Simulation summary

Crystal, Space group, Functional, Average Bader charge of Hf [e], Average Bader charge of Pd [e], Average Bader charge of Zn [e]
HfPd₃Zn₂, P3̄m1, r2SCAN meta-GGA, 1.80, -0.82, 0.33